{"formula": "trigonal La₉Ni₂Sb₈", "sg": "P31m, #157", "xc": "r2SCAN", "calculated density [g/cm³]": 6.23, "energy above the convex hull of competing phases [meV atom⁻¹]": 100, "cohesive energy E_c [eV per atom]": 4.66}
{"formula": "hexagonal Zr₂Ti₃CuSb₃", "sg": "P6₃/mcm, #193", "xc": "r2SCAN+rVV10", "formation energy per atom [eV per atom]": -0.59}
{"formula": "Cs2NiSbAs", "sg": "Amm2", "xc": "HSE06", "computed E_g [eV]": 1.30}
{"formula": "rhombohedral TlAtF₆", "sg": "R3̄, #148", "xc": "r2SCAN", "calculated density [g/cm³]": 6.37, "energy above the convex hull of competing phases [meV atom⁻¹]": -65}
{"formula": "tetragonal Rb₂PdH₄", "sg": "P4₂/mnm, #136", "xc": "r2SCAN", "calculated density [g/cm³]": 3.17, "energy above the convex hull of competing phases [meV atom⁻¹]": -33, "cohesive energy E_c [eV per atom]": 2.48}
{"formula": "rhombohedral PrMgSb₂Te₆", "sg": "R3, #146", "xc": "r2SCAN+rVV10", "calculated density [g/cm³]": 5.62, "energy above the convex hull of competing phases [meV atom⁻¹]": 173, "DOS at E_F [per eV per atom]": 0.74}
{"formula": "Ti2FeCu", "sg": "Fm-3m", "xc": "PBE", "net spin moment [μB/atom]": 0.00}
{"formula": "cubic Th₂RhBi₂", "sg": "Pn3̄m, #224", "xc": "r2SCAN+D4", "net spin moment [μB/atom]": 0.00}